First-principles data

At the r2SCAN level, an O atom (neighbours Zn at 1.92 Å (which has 3 O), Zn at 2.07 Å (5 O), In at 2.15 Å (5 O), In at 2.18 Å (4 O); 2.98 Å from the defect) at interstitial H (charge -1; as H on metal; nearest metals In at 1.7 Å, Ga at 3.1 Å, Ga at 3.5 Å, Zn at 3.7 Å and Ga at 3.7 Å) in reduced-density amorphous InGaZnO4 (ρ = 5.24 g cm⁻³) (remark: such values missed their lab check; a learned potential made the glass; usually not the lowest form at this charge) shows a ¹⁷O C_Q of -3.60 MHz and a quadrupole asymmetry parameter η of 0.10.
According to HSE06 on r2SCAN geometries, an O atom (bonded to 3 In; to 4 In without the defect; 3.24 Å from the defect) at an O vacancy holding one H (charge -1; as H on metal; the missing O was bonded to 2 In and 1 Ga; nearest metals In at 1.7 Å, In at 1.8 Å, In at 2.1 Å, In at 3.0 Å and In at 3.6 Å) in amorphous In-Ga-Zn oxide (In:Ga:Zn = 4:1:1) (remark: such values missed their lab check; a learned potential made the glass; it may ionize in a larger cell; metals trap two of the electrons, and in HSE06 such forms are almost never as stable as charge +1) has a ¹⁷O C_Q of 4.68 MHz.
At the r2SCAN level, an O atom (bonded to 1 In and 2 Zn; 3.81 Å from the defect) at an O vacancy holding one H (charge +1; as H on metal; the missing O was bonded to 2 Ga and 1 Zn; nearest metals Ga at 1.9 Å, Zn at 1.9 Å, Ga at 2.4 Å, Ga at 3.7 Å and Zn at 3.9 Å) in a-In–Ga–Zn–O with cation ratio In:Ga:Zn = 1:3:2 (remark: such values missed their lab check; a learned potential made the glass) shows a ¹⁷O C_Q of 4.28 MHz and a quadrupole asymmetry parameter η of 0.34.
At the HSE06 on r2SCAN geometries level, an O atom (bonded to 3 Ga at 1.85 to 1.98 Å) (the lower in coupling of 2 such) in glassy Ga2O3 (defect-free, quenched sample 4) (remark: such values missed their lab check; a learned potential made the glass) shows a ¹⁷O C_Q of 5.51 MHz.
According to r2SCAN, an O atom (bonded to 1 Ga and 3 Zn; 2.84 Å from the defect) at an O vacancy (charge 0; the missing O was bonded to 1 In, 1 Ga and 2 Zn; nearest metals Zn at 1.6 Å, Ga at 1.8 Å, Zn at 1.8 Å, In at 2.9 Å and Zn at 3.4 Å) in a-In–Ga–Zn–O with cation ratio In:Ga:Zn = 2:1:2 (remark: such values missed their lab check; a learned potential made the glass) has a ¹⁷O C_Q of -3.01 MHz and a quadrupole asymmetry parameter η of 0.64.
According to LAK on r2SCAN geometries, an O atom (bonded to 2 Ga and 1 Zn; 3.42 Å from the defect) at an O vacancy holding one H (charge +1; as H on metal; the missing O was bonded to 2 In, 1 Ga and 1 Zn; nearest metals Ga at 1.9 Å, Zn at 2.5 Å, In at 2.7 Å, In at 3.1 Å and In at 3.6 Å) in a-In–Ga–Zn–O with cation ratio In:Ga:Zn = 3:2:1 (remark: such values missed their lab check; a learned potential made the glass) has a ¹⁷O C_Q of 2.93 MHz.
According to HSE06 on r2SCAN geometries, an O atom (bonded to 1 In and 2 Ga; 2.50 Å from the defect) at interstitial H (charge -1; as H on metal; nearest metals Ga at 1.8 Å, In at 2.0 Å, Ga at 2.8 Å, Ga at 3.0 Å and Ga at 3.2 Å) in amorphous In-Ga-Zn oxide (In:Ga:Zn = 2:3:1) (remark: such values missed their lab check; a learned potential made the glass; usually not the lowest form at this charge) has a ¹⁷O C_Q of 5.89 MHz.
At the LAK on r2SCAN geometries level, an O atom (neighbours Zn at 1.83 Å (which has 3 O), Ga at 1.93 Å (5 O), In at 2.07 Å (5 O); 2.55 Å from the defect) at interstitial H (charge -1; as H on metal; nearest metals Zn at 1.7 Å, Ga at 1.8 Å, In at 2.6 Å, Ga at 3.2 Å and Zn at 3.2 Å) in a-In–Ga–Zn–O with cation ratio In:Ga:Zn = 3:1:2 (remark: such values missed their lab check; a learned potential made the glass; usually not the lowest form at this charge) shows a ¹⁷O C_Q of 3.61 MHz and a quadrupole asymmetry parameter η of 0.30.
According to r2SCAN, an O atom (bonded to 4 Zn; 2.92 Å from the defect) at interstitial H (charge +1; as a hydroxyl; nearest metals Zn at 2.5 Å, Zn at 2.6 Å, In at 2.8 Å, Zn at 2.8 Å and Zn at 2.9 Å) in a-In–Ga–Zn–O with cation ratio In:Ga:Zn = 1:1:2 (remark: such values missed their lab check; a learned potential made the glass) has a ¹⁷O C_Q of -0.90 MHz and a quadrupole asymmetry parameter η of 0.82.
According to HSE06 on r2SCAN geometries, an O atom (bonded to 2 In and 2 Ga; to 2 In and 1 Ga without the defect; 3.41 Å from the defect) at interstitial H (charge -1; as a hydroxyl; nearest metals In at 2.4 Å, In at 2.5 Å, Ga at 2.8 Å, In at 2.9 Å and In at 3.0 Å) in amorphous indium gallium oxide with an atomic In:Ga ratio of 1:1 (remark: such values missed their lab check; a learned potential made the glass; it may ionize in a larger cell; metals trap two of the electrons, and in HSE06 such forms are almost never as stable as charge +1; includes a lasting rearrangement of the glass) has a ¹⁷O C_Q of 1.82 MHz.
At the LAK on r2SCAN geometries level, an O atom (bonded to 1 In and 3 Zn; 3.33 Å from the defect) at interstitial H (charge +1; as a hydroxyl; nearest metals Zn at 2.4 Å, Zn at 2.4 Å, Zn at 2.5 Å, Zn at 2.9 Å and Zn at 2.9 Å) in amorphous indium zinc oxide with an atomic In:Zn ratio of 1:3 (remark: such values missed their lab check; a learned potential made the glass) shows a ¹⁷O C_Q of 2.17 MHz.
At the LAK on r2SCAN geometries level, an O atom (bonded to 2 In and 1 Ga at 1.88 to 2.17 Å) in amorphous In-Ga-Zn oxide (In:Ga:Zn = 4:2:3) (defect-free, quenched sample 4) (remark: such values missed their lab check; a learned potential made the glass) shows a ¹⁷O C_Q of 3.69 MHz.
At the HSE06 on r2SCAN geometries level, an O atom (bonded to 1 In, 1 Ga and 1 Zn; 2.93 Å from the defect) at an O vacancy holding one H (charge +1; as H on metal; the missing O was bonded to 2 In, 1 Ga and 1 Zn; nearest metals In at 2.1 Å, In at 2.3 Å, Ga at 2.3 Å, Zn at 3.0 Å and Zn at 3.4 Å) in a-In–Ga–Zn–O with cation ratio In:Ga:Zn = 2:1:3 (remark: such values missed their lab check; a learned potential made the glass) shows a ¹⁷O C_Q of -2.36 MHz.
At the HSE06 on r2SCAN geometries level, an O atom (bonded to 1 In and 3 Ga; 3.87 Å from the defect) at an O vacancy holding two H (charge 0; as two H on metals; the missing O was bonded to 1 In and 2 Ga; nearest metals Ga at 1.9 Å, In at 2.4 Å, In at 3.1 Å, Ga at 3.3 Å and Ga at 3.4 Å) in amorphous indium gallium oxide with an atomic In:Ga ratio of 1:2 (remark: such values missed their lab check; a learned potential made the glass; includes a lasting rearrangement of the glass) shows a ¹⁷O C_Q of -3.19 MHz.
At the HSE06 on r2SCAN geometries level, an O atom (bonded to 2 In and 1 Ga; 3.83 Å from the defect) at interstitial H (charge -1; as H on metal; nearest metals In at 1.9 Å, In at 2.3 Å, In at 2.9 Å, Ga at 3.1 Å and Ga at 3.4 Å) in a-In–Ga–Zn–O with cation ratio In:Ga:Zn = 10:1:1 (remark: such values missed their lab check; a learned potential made the glass; usually not the lowest form at this charge) shows a ¹⁷O C_Q of 6.18 MHz.
At the HSE06 on r2SCAN geometries level, an O atom (bonded to 1 In and 2 Ga; 3.72 Å from the defect) at interstitial H (charge -1; as H on metal; nearest metals Zn at 1.7 Å, Zn at 1.8 Å, In at 2.1 Å, In at 3.1 Å and In at 3.3 Å) in a-In–Ga–Zn–O with cation ratio In:Ga:Zn = 2:1:1 (remark: such values missed their lab check; a learned potential made the glass; usually not the lowest form at this charge) shows a ¹⁷O C_Q of 4.46 MHz.
At the HSE06 on r2SCAN geometries level, an O atom (bonded to 3 In and 1 Zn at 1.99 to 2.17 Å) in amorphous indium zinc oxide with an atomic In:Zn ratio of 2:1 (defect-free, quenched sample 1) (remark: such values missed their lab check; a learned potential made the glass) shows a ¹⁷O C_Q of 1.40 MHz.
At the r2SCAN level, an O atom (bonded to 3 Ga; 2.84 Å from the defect) at an O vacancy (charge 0; the missing O was bonded to 2 Ga and 1 Zn; nearest metals Zn at 1.6 Å, Ga at 1.6 Å, Ga at 1.6 Å, Ga at 3.1 Å and Ga at 3.3 Å) in a-In–Ga–Zn–O with cation ratio In:Ga:Zn = 1:2:1 (remark: such values missed their lab check; a learned potential made the glass) shows a ¹⁷O C_Q of -3.65 MHz and a quadrupole asymmetry parameter η of 0.89.
At the HSE06 on r2SCAN geometries level, an O atom (bonded to 1 In and 2 Ga; 2.59 Å from the defect) at an O vacancy holding one H (charge +1; as H on metal; the missing O was bonded to 3 Ga; nearest metals Ga at 1.8 Å, Ga at 2.3 Å, Ga at 2.8 Å, Ga at 3.0 Å and Ga at 3.1 Å) in a-In–Ga–Zn–O with cation ratio In:Ga:Zn = 1:4:1 (remark: such values missed their lab check; a learned potential made the glass) shows a ¹⁷O C_Q of 6.66 MHz.
According to r2SCAN with semicore states, an O atom (bonded to 1 In, 1 Ga and 2 Zn at 1.88 to 2.18 Å) in a-In–Ga–Zn–O with cation ratio In:Ga:Zn = 2:2:1 (defect-free, quenched sample 2) (remark: such values missed their lab check; a learned potential made the glass) has a ¹⁷O C_Q of 2.37 MHz.
According to LAK on r2SCAN geometries, an O atom (bonded to 2 In and 1 Ga at 1.86 to 2.19 Å) in amorphous In-Ga oxide (In:Ga = 2:1) (defect-free, quenched sample 2) (remark: such values missed their lab check; a learned potential made the glass) has a ¹⁷O C_Q of 5.02 MHz.
According to LAK on r2SCAN geometries, an O atom (bonded to 2 Ga and 1 Zn; 3.93 Å from the defect) at an O vacancy holding one H (charge +1; as H on metal; the missing O was bonded to 2 Ga and 1 Zn; nearest metals Ga at 1.8 Å, Zn at 2.3 Å, Ga at 2.3 Å, Zn at 3.1 Å and Ga at 3.1 Å) in a-In–Ga–Zn–O with cation ratio In:Ga:Zn = 1:3:6 (remark: such values missed their lab check; a learned potential made the glass) has a ¹⁷O C_Q of 5.30 MHz.
According to LAK on r2SCAN geometries, an O atom (bonded to 3 Zn; 2.10 Å from the defect) at interstitial H (charge -1; as a hydroxyl; nearest metals Zn at 2.5 Å, Zn at 2.6 Å, Zn at 2.7 Å, Zn at 3.0 Å and Zn at 3.0 Å) in amorphous gallium zinc oxide with an atomic Ga:Zn ratio of 1:5 (remark: such values missed their lab check; a learned potential made the glass; it may ionize in a larger cell; metals trap two of the electrons, and in HSE06 such forms are almost never as stable as charge +1) has a ¹⁷O C_Q of 1.76 MHz.
According to LAK on r2SCAN geometries, an O atom (bonded to 2 In and 1 Zn; 2.49 Å from the defect) at an O vacancy holding one H (charge +1; as H on metal; the missing O was bonded to 3 In; nearest metals In at 2.1 Å, In at 2.3 Å, In at 2.6 Å, In at 2.9 Å and In at 3.3 Å) in amorphous In-Ga-Zn oxide (In:Ga:Zn = 5:1:6) (remark: such values missed their lab check; a learned potential made the glass) has a ¹⁷O C_Q of -4.68 MHz.